| formula | space group | theory | refractive index in the long-wavelength limit | ε∞ | refractive index at 589 nm | long-wavelength birefringence | refractive-index anisotropy at 589 nm | Abbe number Vd |
|---|---|---|---|---|---|---|---|---|
| monoclinic C7H7BN2O | No. 14 | r2SCAN+rVV10 shifted to the HSE06 gap | 1.87 | 3.49 | 1.95 | 0.336 | 0.393 | 14 |
| orthorhombic Cs2RbScBr6 | No. 59 | r2SCAN+rVV10 shifted to the HSE06 gap | 1.71 | 2.91 | 1.74 | 0.003 | 0.004 | 28 |